When Fe incorporated on the Zr sublattice in monoclinic ZrO2 in #14 is calculated with HSE06 (remark: this method missed its lab check on levels), the no-phonon line energy for hole trapping by the defect in charge state -2 is 3.46 eV, the Franck-Condon shift d_FC for capture of a hole by a center of charge -2 is 0.94 eV, the mean phonon energy of the q → q + 1 hole-capture transition with q = -2 is 71 meV, the S (Huang–Rhys, lower bound) for h⁺ capture at q = -2 is 13.3, the classical barrier ΔE_b for non-radiative hole capture in the -2 charge state is 1.69 eV and the peak emission energy E_em for hole capture at charge -2 (if radiative) is 2.52 eV.
When Cu incorporated on the Mo sublattice in rhombohedral MoS2 is calculated with HSE06 (remark: this method missed its lab check on levels), the E_ZPL (electron capture, initial charge 0) is 1.06 eV, the relaxation energy for electron capture in charge state 0 is 0.04 eV, the luminescence band maximum for radiative capture of an electron by the defect with charge 0 is 1.02 eV and the FWHM at 300 K of the luminescence from electron capture by a centre of charge 0 is 0.10 eV.
When the Ni interstitial in zinc-blende InP is calculated with HSE06 (remark: a lower state may be missing; this method missed its lab check on levels), the no-phonon line energy for hole trapping by the defect in charge state 0 is 1.05 eV, the Franck-Condon shift d_FC for capture of a hole by a center of charge 0 is 0.23 eV, the mean phonon energy of the q → q + 1 hole-capture transition with q = 0 is 22 meV, the S (Huang–Rhys, lower bound) for h⁺ capture at q = 0 is 10.4, the classical barrier ΔE_b for non-radiative hole capture in the 0 charge state is 0.72 eV and the peak emission energy E_em for hole capture at charge 0 (if radiative) is 0.82 eV.
When Mo incorporated on the Y sublattice in C-type Y2O3 (Wyckoff 8a site, 6-fold coordinated by O, mean neighbour distance 2.28 Å) is calculated with r2SCAN with HSE06 band edges, the E_ZPL (electron capture, initial charge +2) is 2.88 eV, the relaxation energy for electron capture in charge state +2 is 0.95 eV, the ⟨ħω⟩ (e⁻ capture, initial q = +2) is 74 meV, the HR factor S, lower limit (e⁻ capture, charge state +2) is 12.8, the classical nonradiative multiphonon (NMP) barrier for electron capture in charge state +2 is 0.98 eV and the FWHM at 300 K of the luminescence from electron capture by a centre of charge +2 is 0.66 eV.
We ran HSE06 on La incorporated on the Y sublattice in YAl3N4 in #8 (chemically ordered alloy) and found that its E_ZPL (electron capture, initial charge +1) is 3.23 eV, its relaxation energy for electron capture in charge state +1 is 0.84 eV, its ⟨ħω⟩ (e⁻ capture, initial q = +1) is 68 meV, its HR factor S, lower limit (e⁻ capture, charge state +1) is 12.3, its classical nonradiative multiphonon (NMP) barrier for electron capture in charge state +1 is 1.69 eV and its luminescence band maximum for radiative capture of an electron by the defect with charge +1 is 2.39 eV.
We ran HSE06 on Sr incorporated on the Si sublattice in ordered Ge0.25Si0.75 in #115 (chemically ordered alloy, 2g lattice site, coordination shell of 2 Si and 2 Ge with mean radius 2.38 Å) (remark: a charge may not be stable; this method missed its lab check on levels) and found that its no-phonon line energy for hole trapping by the defect in charge state -1 is 0.63 eV, its Franck-Condon shift d_FC for capture of a hole by a center of charge -1 is 0.05 eV, its peak emission energy E_em for hole capture at charge -1 (if radiative) is 0.57 eV and its spectral width of the emission at T = 300 K (h⁺ capture, initial q = -1) is 0.12 eV.
We ran r2SCAN with HSE06 band edges + a polaron self-interaction correction on K incorporated on the Hf sublattice in m-HfO2 and found that its E_ZPL (electron capture, initial charge -2) is 3.81 eV, its relaxation energy for electron capture in charge state -2 is 1.31 eV, its ⟨ħω⟩ (e⁻ capture, initial q = -2) is 62 meV, its HR factor S, lower limit (e⁻ capture, charge state -2) is 21.2, its classical nonradiative multiphonon (NMP) barrier for electron capture in charge state -2 is 1.19 eV and its FWHM at 300 K of the luminescence from electron capture by a centre of charge -2 is 0.74 eV.
We ran DD-RSH-CAM on P incorporated on the O sublattice in MgO in #225 (remark: this method missed its lab check on levels) and found that its no-phonon line energy for hole trapping by the defect in charge state -1 is 4.41 eV, its Franck-Condon shift d_FC for capture of a hole by a center of charge -1 is 1.09 eV, its mean phonon energy of the q → q + 1 hole-capture transition with q = -1 is 73 meV, its S (Huang–Rhys, lower bound) for h⁺ capture at q = -1 is 14.9, its classical barrier ΔE_b for non-radiative hole capture in the -1 charge state is 2.52 eV and its peak emission energy E_em for hole capture at charge -1 (if radiative) is 3.32 eV.
When the Fe interstitial in 4H-SiC is calculated with r2SCAN with HSE06 band edges (remark: a lower state may be missing), the no-phonon line energy for hole trapping by the defect in charge state 0 is 1.68 eV, the Franck-Condon shift d_FC for capture of a hole by a center of charge 0 is 0.45 eV and the spectral width of the emission at T = 300 K (h⁺ capture, initial q = 0) is 0.46 eV.
We ran HSE06 on the K interstitial in h-BN in #194 (remark: a lower state may be missing; this method missed its lab check on levels) and found that its no-phonon line energy for hole trapping by the defect in charge state 0 is 5.08 eV, its Franck-Condon shift d_FC for capture of a hole by a center of charge 0 is 0.51 eV, its mean phonon energy of the q → q + 1 hole-capture transition with q = 0 is 90 meV, its classical barrier ΔE_b for non-radiative hole capture in the 0 charge state is 10.34 eV, its peak emission energy E_em for hole capture at charge 0 (if radiative) is 4.57 eV and its spectral width of the emission at T = 300 K (h⁺ capture, initial q = 0) is 0.52 eV.
When Zr on Pb's site in tetragonal PbTiO3 in P4mm is calculated with HSE06, the no-phonon line energy for hole trapping by the defect in charge state +1 is 2.71 eV, the Franck-Condon shift d_FC for capture of a hole by a center of charge +1 is 0.88 eV, the mean phonon energy of the q → q + 1 hole-capture transition with q = +1 is 81 meV, the S (Huang–Rhys, lower bound) for h⁺ capture at q = +1 is 10.9, the classical barrier ΔE_b for non-radiative hole capture in the +1 charge state is 0.95 eV and the peak emission energy E_em for hole capture at charge +1 (if radiative) is 1.83 eV.
We ran HSE06 on the Cr interstitial in rhombohedral AlF3 (remark: a lower state may be missing; this method missed its lab check on levels) and found that its no-phonon line energy for hole trapping by the defect in charge state +1 is 5.72 eV, its Franck-Condon shift d_FC for capture of a hole by a center of charge +1 is 1.62 eV, its mean phonon energy of the q → q + 1 hole-capture transition with q = +1 is 62 meV, its S (Huang–Rhys, lower bound) for h⁺ capture at q = +1 is 26.3, its classical barrier ΔE_b for non-radiative hole capture in the +1 charge state is 2.59 eV and its peak emission energy E_em for hole capture at charge +1 (if radiative) is 4.10 eV.
When Sr incorporated on the Si sublattice in zinc-blende Ge0.5Si0.5 is calculated with HSE06 (remark: not converged with the cell's size; a charge may not be stable), the no-phonon line energy for hole trapping by the defect in charge state -1 is 0.63 eV.
When Zn incorporated on the Ge sublattice in argutite (GeO2) is calculated with HSE06, the E_ZPL (electron capture, initial charge -1) is 2.78 eV, the relaxation energy for electron capture in charge state -1 is 0.69 eV, the ⟨ħω⟩ (e⁻ capture, initial q = -1) is 80 meV, the HR factor S, lower limit (e⁻ capture, charge state -1) is 8.6, the classical nonradiative multiphonon (NMP) barrier for electron capture in charge state -1 is 1.58 eV and the luminescence band maximum for radiative capture of an electron by the defect with charge -1 is 2.09 eV.
We ran HSE06 on Sn incorporated on the Cd sublattice in wurtzite CdS in #186 (remark: a charge may not be stable) and found that its no-phonon line energy for hole trapping by the defect in charge state +1 is 1.46 eV, its Franck-Condon shift d_FC for capture of a hole by a center of charge +1 is 0.69 eV, its mean phonon energy of the q → q + 1 hole-capture transition with q = +1 is 33 meV, its S (Huang–Rhys, lower bound) for h⁺ capture at q = +1 is 20.8, its classical barrier ΔE_b for non-radiative hole capture in the +1 charge state is 0.21 eV and its peak emission energy E_em for hole capture at charge +1 (if radiative) is 0.76 eV.
When Ta incorporated on the Bi sublattice in BiSbTe3 in #10 (chemically ordered alloy) is calculated with r2SCAN+rVV10 with HSE06 band edges (remark: an unsure finite-size correction; a charge may not be stable; this method missed its lab check on levels), the no-phonon line energy for hole trapping by the defect in charge state +1 is 0.45 eV, the Franck-Condon shift d_FC for capture of a hole by a center of charge +1 is 0.10 eV and the spectral width of the emission at T = 300 K (h⁺ capture, initial q = +1) is 0.17 eV.
We ran HSE06 on the Al interstitial in Dy2O3 in #206 (remark: a lower state may be missing; this method missed its lab check on levels) and found that its no-phonon line energy for hole trapping by the defect in charge state +2 is 4.18 eV, its Franck-Condon shift d_FC for capture of a hole by a center of charge +2 is 1.05 eV, its mean phonon energy of the q → q + 1 hole-capture transition with q = +2 is 48 meV, its S (Huang–Rhys, lower bound) for h⁺ capture at q = +2 is 21.8, its classical barrier ΔE_b for non-radiative hole capture in the +2 charge state is 2.34 eV and its peak emission energy E_em for hole capture at charge +2 (if radiative) is 3.13 eV.
When Ta incorporated on the Al sublattice in zinc-blende AlAs in #216 is calculated with DD-RSH-CAM, the E_ZPL (electron capture, initial charge +1) is 1.20 eV, the relaxation energy for electron capture in charge state +1 is 0.15 eV, the ⟨ħω⟩ (e⁻ capture, initial q = +1) is 38 meV, the HR factor S, lower limit (e⁻ capture, charge state +1) is 3.9, the classical nonradiative multiphonon (NMP) barrier for electron capture in charge state +1 is 1.86 eV and the luminescence band maximum for radiative capture of an electron by the defect with charge +1 is 1.05 eV.
We ran r2SCAN with HSE06 band edges + a polaron self-interaction correction on Zn on Ti's site in tetragonal BaTiO3 in P4mm (remark: the perfect host is probably unstable at 0 K; a charge may not be stable) and found that its E_ZPL (electron capture, initial charge -1) is 2.94 eV, its relaxation energy for electron capture in charge state -1 is 0.85 eV, its ⟨ħω⟩ (e⁻ capture, initial q = -1) is 55 meV, its HR factor S, lower limit (e⁻ capture, charge state -1) is 15.5, its classical nonradiative multiphonon (NMP) barrier for electron capture in charge state -1 is 1.27 eV and its FWHM at 300 K of the luminescence from electron capture by a centre of charge -1 is 0.58 eV.
When the Al interstitial in ordered Hf0.5Zr0.5O2 in #65 is calculated with HSE06 (remark: a lower state may be missing; this method missed its lab check on levels), the no-phonon line energy for hole trapping by the defect in charge state +2 is 4.91 eV, the Franck-Condon shift d_FC for capture of a hole by a center of charge +2 is 0.96 eV, the mean phonon energy of the q → q + 1 hole-capture transition with q = +2 is 74 meV, the S (Huang–Rhys, lower bound) for h⁺ capture at q = +2 is 13.0, the classical barrier ΔE_b for non-radiative hole capture in the +2 charge state is 4.06 eV and the peak emission energy E_em for hole capture at charge +2 (if radiative) is 3.95 eV.
We ran HSE06 on the Mo interstitial in rhombohedral YOF (remark: a lower state may be missing; this method missed its lab check on levels) and found that its no-phonon line energy for hole trapping by the defect in charge state +1 is 4.15 eV, its Franck-Condon shift d_FC for capture of a hole by a center of charge +1 is 1.24 eV, its mean phonon energy of the q → q + 1 hole-capture transition with q = +1 is 48 meV, its S (Huang–Rhys, lower bound) for h⁺ capture at q = +1 is 25.8, its classical barrier ΔE_b for non-radiative hole capture in the +1 charge state is 1.70 eV and its peak emission energy E_em for hole capture at charge +1 (if radiative) is 2.91 eV.
When Fe incorporated on the Al sublattice in ordered Ga0.125Al0.875N in #8 (atomically ordered alloy, substitution at the 2a Wyckoff site, 4 neighbouring N atoms, average site–N distance 1.90 Å) is calculated with HSE06 (remark: this method missed its lab check on levels), the no-phonon line energy for hole trapping by the defect in charge state -1 is 3.25 eV, the Franck-Condon shift d_FC for capture of a hole by a center of charge -1 is 0.67 eV, the mean phonon energy of the q → q + 1 hole-capture transition with q = -1 is 85 meV, the S (Huang–Rhys, lower bound) for h⁺ capture at q = -1 is 7.9, the classical barrier ΔE_b for non-radiative hole capture in the -1 charge state is 2.47 eV and the peak emission energy E_em for hole capture at charge -1 (if radiative) is 2.58 eV.
We ran r2SCAN with HSE06 band edges on B incorporated on the N sublattice in orthorhombic Ta3N5 (substitutional on Wyckoff letter c (multiplicity 4), tantalum coordination number 4, mean neighbour distance 2.14 Å) (remark: an unsure finite-size correction) and found that its no-phonon line energy for hole trapping by the defect in charge state +5 is 1.23 eV, its Franck-Condon shift d_FC for capture of a hole by a center of charge +5 is 0.73 eV, its mean phonon energy of the q → q + 1 hole-capture transition with q = +5 is 48 meV, its S (Huang–Rhys, lower bound) for h⁺ capture at q = +5 is 15.1 and its classical barrier ΔE_b for non-radiative hole capture in the +5 charge state is 0.09 eV.
When As incorporated on the O sublattice in zircon-type ZrSiO4 is calculated with DD-RSH-CAM (remark: this method missed its lab check on levels), the no-phonon line energy for hole trapping by the defect in charge state -1 is 5.21 eV, the Franck-Condon shift d_FC for capture of a hole by a center of charge -1 is 0.96 eV, the mean phonon energy of the q → q + 1 hole-capture transition with q = -1 is 73 meV, the S (Huang–Rhys, lower bound) for h⁺ capture at q = -1 is 13.2, the classical barrier ΔE_b for non-radiative hole capture in the -1 charge state is 4.69 eV and the peak emission energy E_em for hole capture at charge -1 (if radiative) is 4.25 eV.
When In incorporated on the Al sublattice in MgAl2O4 spinel in #227 is calculated with r2SCAN with HSE06 band edges (remark: may be too deep), the no-phonon line energy for hole trapping by the defect in charge state -2 is 6.44 eV, the Franck-Condon shift d_FC for capture of a hole by a center of charge -2 is 1.52 eV, the mean phonon energy of the q → q + 1 hole-capture transition with q = -2 is 61 meV, the S (Huang–Rhys, lower bound) for h⁺ capture at q = -2 is 25.0, the classical barrier ΔE_b for non-radiative hole capture in the -2 charge state is 3.96 eV and the spectral width of the emission at T = 300 K (h⁺ capture, initial q = -2) is 0.79 eV.
When Ta incorporated on the Al sublattice in ordered In0.75Al0.25As in #215 (chemically ordered alloy) is calculated with r2SCAN+rVV10 with HSE06 band edges, the no-phonon line energy for hole trapping by the defect in charge state +1 is 0.53 eV, the Franck-Condon shift d_FC for capture of a hole by a center of charge +1 is 0.12 eV and the spectral width of the emission at T = 300 K (h⁺ capture, initial q = +1) is 0.18 eV.
We ran HSE06 on Re incorporated on the Zn sublattice in zinc-blende ZnTe (remark: a charge may not be stable) and found that its no-phonon line energy for hole trapping by the defect in charge state -1 is 1.98 eV, its Franck-Condon shift d_FC for capture of a hole by a center of charge -1 is 0.18 eV, its mean phonon energy of the q → q + 1 hole-capture transition with q = -1 is 18 meV, its S (Huang–Rhys, lower bound) for h⁺ capture at q = -1 is 10.3, its classical barrier ΔE_b for non-radiative hole capture in the -1 charge state is 4.41 eV and its peak emission energy E_em for hole capture at charge -1 (if radiative) is 1.80 eV.
When the Cr interstitial in wurtzite CdSe in #186 is calculated with DD-RSH-CAM (remark: a lower state may be missing; this method missed its lab check on levels), the no-phonon line energy for hole trapping by the defect in charge state +1 is 1.37 eV, the Franck-Condon shift d_FC for capture of a hole by a center of charge +1 is 0.56 eV, the mean phonon energy of the q → q + 1 hole-capture transition with q = +1 is 17 meV, the S (Huang–Rhys, lower bound) for h⁺ capture at q = +1 is 33.4, the classical barrier ΔE_b for non-radiative hole capture in the +1 charge state is 0.29 eV and the peak emission energy E_em for hole capture at charge +1 (if radiative) is 0.81 eV.
We ran HSE06 on Ba incorporated on the Si sublattice in β-Si3N4 and found that its E_ZPL (electron capture, initial charge -1) is 3.54 eV, its relaxation energy for electron capture in charge state -1 is 0.95 eV, its ⟨ħω⟩ (e⁻ capture, initial q = -1) is 99 meV, its HR factor S, lower limit (e⁻ capture, charge state -1) is 9.7, its classical nonradiative multiphonon (NMP) barrier for electron capture in charge state -1 is 1.75 eV and its luminescence band maximum for radiative capture of an electron by the defect with charge -1 is 2.59 eV.
When a substitutional W dopant in C in #227 is calculated with HSE06, the E_ZPL (electron capture, initial charge +1) is 4.05 eV, the relaxation energy for electron capture in charge state +1 is 0.18 eV, the ⟨ħω⟩ (e⁻ capture, initial q = +1) is 95 meV, the HR factor S, lower limit (e⁻ capture, charge state +1) is 1.9, the classical nonradiative multiphonon (NMP) barrier for electron capture in charge state +1 is 20.66 eV and the luminescence band maximum for radiative capture of an electron by the defect with charge +1 is 3.87 eV.
We ran r2SCAN with HSE06 band edges on P on Be's site in wurtzite BeO in P63mc (remark: an unsure finite-size correction) and found that its no-phonon line energy for hole trapping by the defect in charge state +2 is 4.83 eV, its Franck-Condon shift d_FC for capture of a hole by a center of charge +2 is 3.04 eV, its mean phonon energy of the q → q + 1 hole-capture transition with q = +2 is 85 meV, its S (Huang–Rhys, lower bound) for h⁺ capture at q = +2 is 35.9, its classical barrier ΔE_b for non-radiative hole capture in the +2 charge state is 0.26 eV and its spectral width of the emission at T = 300 K (h⁺ capture, initial q = +2) is 1.24 eV.
When the N interstitial in sapphire (Al2O3) is calculated with HSE06 (remark: a lower state may be missing; this method missed its lab check on levels), the E_ZPL (electron capture, initial charge 0) is 4.27 eV, the relaxation energy for electron capture in charge state 0 is 1.96 eV, the ⟨ħω⟩ (e⁻ capture, initial q = 0) is 90 meV, the HR factor S, lower limit (e⁻ capture, charge state 0) is 21.8, the classical nonradiative multiphonon (NMP) barrier for electron capture in charge state 0 is 0.68 eV and the luminescence band maximum for radiative capture of an electron by the defect with charge 0 is 2.31 eV.